DFT results

Q: What does DFT-PBEsol give for SnBe2SiSb2As2 in P1?
A: The mean atomic volume is 23.0 Å³ per atom.

Task: estimate the vdW-DF-cx result for AgLi3Sr4Te4F4 in I-42m (remark: doubtful: it includes the strain energy of another functional's geometry).
Answer: formation enthalpy -2.36 eV/atom